First-principles data

compound, functional, remark, work function of the metal surface exposed by separating the interface [eV], ideal work of separation with unrelaxed surfaces [J/m2]
a-HfO₂ with a crystalline PdRu metal gate, DFT-r2SCAN, a learned potential made the glass, 5.060, 1.173